Simulation summary

At the DFT-r2SCAN level, the N$_{\mathrm{i}}$-N$_{\mathrm{i}}$ associate in wurtzite gallium nitride (charge +1, C1 symmetry, local vibrational mode: the 5th highest of 7, in a phonon gap) shows a fractional contribution to the mode kinetic energy from the greater contributor of 2 nitrogen atoms 1.40 Å from the defect's nitrogen of 0.58, a fraction of the mode's kinetic energy on one of the two N atoms of the defect of 0.08, a kinetic energy distribution (KED) fraction for one nitrogen atom in the vicinity of the defect of 0.06, a kinetic energy fraction of the mode localized on a Ga neighbor at 1.86 Å from the defect N of 0.04, a kinetic energy fraction of the mode localized on a Ga neighbor at 1.88 Å from the defect N of 0.04 and a fractional contribution to the mode kinetic energy from the lesser contributor of 2 nitrogen atoms 1.40 Å from the defect's nitrogen of 0.03.

According to DFT-r2SCAN, B on C's site next to B on Si's site in 3C-SiC in F-43m (3C polytype, charge -1, C3v symmetry, local vibrational mode: the 2nd highest of 2, 2-fold degenerate, in a phonon gap) has a fraction of the mode's kinetic energy on a C atom 1.70 Å from the defect's B atom (largest fraction among 3 such atoms) of 0.21, a kinetic energy fraction of the mode localized on the 2nd largest contributor of the 3 C neighbors at 1.70 Å from the defect B of 0.20, a squared amplitude of the normalised mass-weighted eigenvector on a C atom 1.70 Å from the defect B, 3rd largest of 3 such values of 0.20 and a kinetic energy distribution (KED) fraction of the mode for the defect B nearest C of 0.16.

At the DFT-r2SCAN level, the S$_{\mathrm{Ge}}$-P$_{\mathrm{Ge}}$ associate in diamond-cubic germanium in Fd$\bar{3}$m (at the measured lattice, charge +1, C3v symmetry, local vibrational mode: the highest of 2, 2-fold degenerate) shows a fractional contribution of the defect's phosphorus atom to the kinetic energy of the mode of 0.74, a fraction of the mode's kinetic energy on a Ge atom 2.35 Å from the defect's P atom (largest fraction among 3 such atoms) of 0.08, a kinetic energy fraction of the mode localized on the 2nd largest contributor of the 3 Ge neighbors at 2.35 Å from the defect P of 0.08 and a squared amplitude of the normalised mass-weighted eigenvector on a Ge atom 2.35 Å from the defect P, 3rd largest of 3 such values of 0.08.